According to HSE, the Mg-Cl pair (Mg_Zr–Cl_O) in monoclinic ZrO2 (P21/c) (charge -2, spin 1/2, on the O site with 3 Zr at a mean 2.09 Å, about C1 symmetry, nucleus: Zr with 7 O at 2.03 to 2.28 Å, 3.98 Å from the atom with the most spin) (remark: hardly checked against measurements for such a metal; much of the isotropic part may be the PAW potential's error; the isotropic part is numerically unsure by about 3 MHz; the orbital term is left out, and may be large; the isotropic part lacks core polarization) has a ⁹¹Zr hyperfine interaction tensor eigenvalue closest to zero of 4.61 MHz, an A(⁹¹Zr) principal value (middle in magnitude) of 4.80 MHz and a largest-magnitude principal value of the ⁹¹Zr hyperfine tensor of 7.12 MHz.